Compound  Symmetry  Functional  Result
Fe15GaGe4  P4/mmm  r²SCAN  plasma frequency 4.21 eV; rms Fermi velocity 4.69 ×10⁵ m/s; resistivity times mean free path 14.5 ×10⁻¹⁶ Ω m²; lowest plasma frequency 3.86 eV; highest plasma frequency 4.37 eV; resistivity times mean free path along best axis 13.5 ×10⁻¹⁶ Ω m²
Ca5Pd4Zn  P4/mmm  r²SCAN  plasma frequency 4.50 eV; rms Fermi velocity 8.30 ×10⁵ m/s; resistivity times mean free path 21.7 ×10⁻¹⁶ Ω m²; lowest plasma frequency 3.92 eV; highest plasma frequency 4.77 eV; resistivity times mean free path along best axis 19.2 ×10⁻¹⁶ Ω m²
PdGeTe  Pca21  r²SCAN  plasma frequency 1.65 eV; rms Fermi velocity 4.04 ×10⁵ m/s; resistivity times mean free path 77.0 ×10⁻¹⁶ Ω m²; lowest plasma frequency 1.54 eV; highest plasma frequency 1.80 eV; resistivity times mean free path along best axis 64.3 ×10⁻¹⁶ Ω m²
Ag2Au5Ge2  P-1  r²SCAN  plasma frequency 4.58 eV; rms Fermi velocity 8.28 ×10⁵ m/s; resistivity times mean free path 21.0 ×10⁻¹⁶ Ω m²; lowest plasma frequency 3.50 eV; highest plasma frequency 5.19 eV; resistivity times mean free path along best axis 16.5 ×10⁻¹⁶ Ω m²
Ba2CaAl  Imm2  r²SCAN  plasma frequency 2.04 eV; rms Fermi velocity 3.50 ×10⁵ m/s; resistivity times mean free path 44.9 ×10⁻¹⁶ Ω m²; lowest plasma frequency 1.32 eV; highest plasma frequency 2.84 eV; resistivity times mean free path along best axis 26.8 ×10⁻¹⁶ Ω m²
ZrPdIn2  Cmcm  r²SCAN  plasma frequency 3.43 eV; rms Fermi velocity 3.74 ×10⁵ m/s; resistivity times mean free path 18.6 ×10⁻¹⁶ Ω m²; lowest plasma frequency 2.91 eV; highest plasma frequency 3.86 eV; resistivity times mean free path along best axis 14.6 ×10⁻¹⁶ Ω m²
TiVN  P21/c  r²SCAN  plasma frequency 2.43 eV; rms Fermi velocity 2.35 ×10⁵ m/s; resistivity times mean free path 21.1 ×10⁻¹⁶ Ω m²; lowest plasma frequency 2.20 eV; highest plasma frequency 2.64 eV; resistivity times mean free path along best axis 18.5 ×10⁻¹⁶ Ω m²
MgZnGe  Pnma  r²SCAN  plasma frequency 3.03 eV; rms Fermi velocity 5.72 ×10⁵ m/s; resistivity times mean free path 33.6 ×10⁻¹⁶ Ω m²; lowest plasma frequency 2.78 eV; highest plasma frequency 3.43 eV; resistivity times mean free path along best axis 28.8 ×10⁻¹⁶ Ω m²
Ti4CN  P21/c  r²SCAN  plasma frequency 3.43 eV; rms Fermi velocity 3.27 ×10⁵ m/s; resistivity times mean free path 14.4 ×10⁻¹⁶ Ω m²; lowest plasma frequency 3.26 eV; highest plasma frequency 3.52 eV; resistivity times mean free path along best axis 12.5 ×10⁻¹⁶ Ω m²
Mo2Cr  Cmcm  r²SCAN  plasma frequency 4.98 eV; rms Fermi velocity 5.96 ×10⁵ m/s; resistivity times mean free path 12.9 ×10⁻¹⁶ Ω m²; lowest plasma frequency 3.84 eV; highest plasma frequency 5.52 eV; resistivity times mean free path along best axis 10.5 ×10⁻¹⁶ Ω m²
TiPd12Sb3  P4/mmm  r²SCAN  plasma frequency 3.00 eV; rms Fermi velocity 2.82 ×10⁵ m/s; resistivity times mean free path 17.1 ×10⁻¹⁶ Ω m²; lowest plasma frequency 2.36 eV; highest plasma frequency 3.28 eV; resistivity times mean free path along best axis 14.7 ×10⁻¹⁶ Ω m²
B2 ScAg  Pm-3m  r²SCAN  plasma frequency 5.35 eV; rms Fermi velocity 5.65 ×10⁵ m/s; resistivity times mean free path 9.99 ×10⁻¹⁶ Ω m²
MoCr22C6  Fm-3m  r²SCAN  plasma frequency 1.04 eV; rms Fermi velocity 0.86 ×10⁵ m/s; resistivity times mean free path 42.3 ×10⁻¹⁶ Ω m²
HfNb2Au6  R-3m  r²SCAN  plasma frequency 3.05 eV; rms Fermi velocity 4.36 ×10⁵ m/s; resistivity times mean free path 24.4 ×10⁻¹⁶ Ω m²; lowest plasma frequency 2.78 eV; highest plasma frequency 3.53 eV; resistivity times mean free path along best axis 18.1 ×10⁻¹⁶ Ω m²
La5Sn  Cmmm  r²SCAN  plasma frequency 3.43 eV; rms Fermi velocity 3.59 ×10⁵ m/s; resistivity times mean free path 15.8 ×10⁻¹⁶ Ω m²; lowest plasma frequency 3.08 eV; highest plasma frequency 3.69 eV; resistivity times mean free path along best axis 13.8 ×10⁻¹⁶ Ω m²
Ni2PdGe2  Pm  r²SCAN  plasma frequency 4.29 eV; rms Fermi velocity 4.70 ×10⁵ m/s; resistivity times mean free path 13.5 ×10⁻¹⁶ Ω m²; lowest plasma frequency 3.39 eV; highest plasma frequency 5.07 eV; resistivity times mean free path along best axis 10.6 ×10⁻¹⁶ Ω m²
La2CuAu3Ga4  P-4m2  r²SCAN  plasma frequency 4.82 eV; rms Fermi velocity 5.80 ×10⁵ m/s; resistivity times mean free path 13.2 ×10⁻¹⁶ Ω m²; lowest plasma frequency 3.77 eV; highest plasma frequency 5.26 eV; resistivity times mean free path along best axis 11.2 ×10⁻¹⁶ Ω m²
Y4AgIn  P4/mmm  r²SCAN  plasma frequency 3.13 eV; rms Fermi velocity 3.92 ×10⁵ m/s; resistivity times mean free path 20.8 ×10⁻¹⁶ Ω m²; lowest plasma frequency 2.25 eV; highest plasma frequency 3.49 eV; resistivity times mean free path along best axis 17.1 ×10⁻¹⁶ Ω m²
NiAs-type palladium monotelluride  -  r²SCAN  plasma frequency 5.38 eV; rms Fermi velocity 6.17 ×10⁵ m/s; resistivity times mean free path 11.8 ×10⁻¹⁶ Ω m²; lowest plasma frequency 4.94 eV; highest plasma frequency 6.17 eV; resistivity times mean free path along best axis 8.51 ×10⁻¹⁶ Ω m²
BaAgGe  Pmma  r²SCAN  plasma frequency 3.41 eV; rms Fermi velocity 6.56 ×10⁵ m/s; resistivity times mean free path 29.3 ×10⁻¹⁶ Ω m²; lowest plasma frequency 2.49 eV; highest plasma frequency 4.71 eV; resistivity times mean free path along best axis 16.4 ×10⁻¹⁶ Ω m²
Ca3Mg7Ir4  C2/m  r²SCAN  plasma frequency 2.85 eV; rms Fermi velocity 4.73 ×10⁵ m/s; resistivity times mean free path 31.3 ×10⁻¹⁶ Ω m²; lowest plasma frequency 2.60 eV; highest plasma frequency 2.99 eV; resistivity times mean free path along best axis 27.7 ×10⁻¹⁶ Ω m²
Ca5LaPd6  Cmmm  r²SCAN  plasma frequency 3.70 eV; rms Fermi velocity 7.02 ×10⁵ m/s; resistivity times mean free path 27.2 ×10⁻¹⁶ Ω m²; lowest plasma frequency 3.61 eV; highest plasma frequency 3.74 eV; resistivity times mean free path along best axis 26.8 ×10⁻¹⁶ Ω m²
Ti8GeSi7  P-1  r²SCAN  plasma frequency 2.26 eV; rms Fermi velocity 3.51 ×10⁵ m/s; resistivity times mean free path 35.4 ×10⁻¹⁶ Ω m²; lowest plasma frequency 2.21 eV; highest plasma frequency 2.29 eV; resistivity times mean free path along best axis 34.3 ×10⁻¹⁶ Ω m²
ScCd7  Cmcm  r²SCAN  plasma frequency 4.33 eV; rms Fermi velocity 6.08 ×10⁵ m/s; resistivity times mean free path 17.5 ×10⁻¹⁶ Ω m²; lowest plasma frequency 4.25 eV; highest plasma frequency 4.46 eV; resistivity times mean free path along best axis 16.8 ×10⁻¹⁶ Ω m²
LaFeGa2  Cmmm  r²SCAN  plasma frequency 1.20 eV; rms Fermi velocity 1.91 ×10⁵ m/s; resistivity times mean free path 74.1 ×10⁻¹⁶ Ω m²; lowest plasma frequency 0.91 eV; highest plasma frequency 1.47 eV; resistivity times mean free path along best axis 56.6 ×10⁻¹⁶ Ω m²
La2PdPtZn  P21/m  r²SCAN  plasma frequency 3.16 eV; rms Fermi velocity 3.86 ×10⁵ m/s; resistivity times mean free path 20.6 ×10⁻¹⁶ Ω m²; lowest plasma frequency 2.45 eV; highest plasma frequency 3.75 eV; resistivity times mean free path along best axis 15.1 ×10⁻¹⁶ Ω m²
HfTiPd4Zn2  P4/mmm  r²SCAN  plasma frequency 4.77 eV; rms Fermi velocity 4.76 ×10⁵ m/s; resistivity times mean free path 10.7 ×10⁻¹⁶ Ω m²; lowest plasma frequency 4.75 eV; highest plasma frequency 4.81 eV; resistivity times mean free path along best axis 10.6 ×10⁻¹⁶ Ω m²
Na4Zn2SnGe  Amm2  r²SCAN  plasma frequency 0.82 eV; rms Fermi velocity 2.93 ×10⁵ m/s; resistivity times mean free path 227 ×10⁻¹⁶ Ω m²; lowest plasma frequency 0.48 eV; highest plasma frequency 1.07 eV; resistivity times mean free path along best axis 139 ×10⁻¹⁶ Ω m²
Mg3Cu2Al7  R-3m  r²SCAN  plasma frequency 6.12 eV; rms Fermi velocity 9.36 ×10⁵ m/s; resistivity times mean free path 13.0 ×10⁻¹⁶ Ω m²; lowest plasma frequency 3.88 eV; highest plasma frequency 6.97 eV; resistivity times mean free path along best axis 10.3 ×10⁻¹⁶ Ω m²
MgHfZr2  R3m  r²SCAN  plasma frequency 3.89 eV; rms Fermi velocity 3.40 ×10⁵ m/s; resistivity times mean free path 11.7 ×10⁻¹⁶ Ω m²; lowest plasma frequency 2.17 eV; highest plasma frequency 4.51 eV; resistivity times mean free path along best axis 8.89 ×10⁻¹⁶ Ω m²
SrHfAs2  R-3m  r²SCAN  plasma frequency 1.72 eV; rms Fermi velocity 5.38 ×10⁵ m/s; resistivity times mean free path 91.1 ×10⁻¹⁶ Ω m²; lowest plasma frequency 1.44 eV; highest plasma frequency 1.84 eV; resistivity times mean free path along best axis 81.6 ×10⁻¹⁶ Ω m²
Nb3Mn  Cmcm  r²SCAN  plasma frequency 3.99 eV; rms Fermi velocity 3.45 ×10⁵ m/s; resistivity times mean free path 11.6 ×10⁻¹⁶ Ω m²; lowest plasma frequency 3.29 eV; highest plasma frequency 4.82 eV; resistivity times mean free path along best axis 7.96 ×10⁻¹⁶ Ω m²